Formula & Space group & System & Functional & Remark & Result \\
\hline
free-standing (-101) slab of monoclinic (P21/c) HfO2 with 8 cation layers & - & with 3 HCl taken up on each face per 35 Å² cell & r2SCAN+rVV10 & not checked against measurements & tensile (+) or compressive (−) surface stress along the cell's 5.18 Å axis 0.18 N/m; surface stress component perpendicular to the 5.18 Å axis (positive in tension) 0.25 N/m \\
α-quartz SiO2 & P3221 & B on Si's site next to interstitial Li, charge +1, spin 1/2, about C1 symmetry, nucleus: O with 1 Si at 1.67 Å and 1 Li at 1.90 Å, with the most spin & HSE06 & - & l = 1 component of the spin population in the atom's PAW sphere 0.701 electrons \\